[r2SCAN+rVV10] reconstructed hydroxylated tetragonal SrTiO3(001), SrO-terminated, with OH bridging two Sr and lattice OH, after replacing 5.0 OH per nm² by Br, 1.21 nm² cell (remark: a rebuilt layer, which a real surface needn't reach; from a provisional projection): mean ICOHP of the intact back bonds to O before the modification (lifted surface Sr bonded to 4 Br of the added atoms) = -0.93 eV, mean ICOHP of the intact back bonds to O after the modification (lifted surface Sr bonded to 4 Br of the added atoms) = -0.85 eV